At the DFT-r2SCAN level, La2RuCu3 (space group Cm) shows a width of hyperbolic range of 0.00 eV and a mean interband ε2 from 800 to 2500 nm of 47.

At the r2SCAN shifted to the HSE06 gap level, LiCaNpO₅ (space group C2/c) shows a refractive index at 589 nm (at 58° from c) of 2.07, a refractive index at 589 nm (along b) of 2.08 and a refractive index at 589 nm (at 32° from a) of 2.12.

According to DFT-r2SCAN, CuC₂N₈·H₂O (space group C2/c) has a net magnetic moment of 0.00 μB/atom.

According to DFT-r2SCAN, ThAsS (space group P4/nmm) has an elastic constant (C11) of 161 GPa, an elastic constant (C12) of 75.8 GPa, an elastic constant (C13) of 68.0 GPa, an elastic constant (C33) of 182 GPa, an elastic constant (C44) of 52.9 GPa and an elastic constant (C66) of 60.7 GPa.